ordered In0.5Al0.5P in R3m by LDA => lowest Γ-point phonon frequency excluding acoustic modes (imaginary reported as negative) 47.01 cm⁻¹
TaW2Mo in C2/m by LDA (remark: doubtful: it includes the strain energy of another functional's geometry) => ΔHf -0.07 eV atom⁻¹
Ba4Nb2O9 in P63/m by r²SCAN => mean atomic volume 17.7 Å3/atom
BaNiZnCl6 in P312 by r²SCAN => ΔHf -1.74 eV atom⁻¹